First-principles data

r2SCAN on HSE06 geometries gives C on Ge's site next to a vacancy of Ge in diamond-cubic Ge (Fd-3m) (at the measured lattice, charge -1, spin 1/2, about Cs symmetry, nucleus: Ge with 4 Ge at 2.44 to 2.46 Å, 5.8 Å from the atom with the most spin, mean of 2 alike) (remark: sensitive to the k-mesh; the isotropic part lacks core polarization) a ⁷³Ge Fermi contact hyperfine interaction of -2.80 MHz and an anisotropic ⁷³Ge hyperfine coupling constant b (A∥ = a + 2b) of -1.03 MHz.
HSE06 gives a Rh_Ge center in argutite (germanium oxide) (charge 0, spin 1/2, about D2h symmetry, nucleus: Ge with 6 O at 1.86 to 1.92 Å, 2.9 Å from the atom with the most spin, mean of 2 alike) (remark: the isotropic part lacks core polarization) a ⁷³Ge Fermi contact hyperfine interaction of 1.97 MHz and an anisotropic ⁷³Ge hyperfine coupling constant b (A∥ = a + 2b) of -0.07 MHz.